Computed values

Crystal, Space group, Case, Functional, Energy relative to the unstrained cell [meV/atom], "Uniaxial stress, positive in tension [GPa]"
Cr3Co, Pm-3n, +0.8% uniaxial strain along [001], GGA-PBEsol, 0.870, 3.369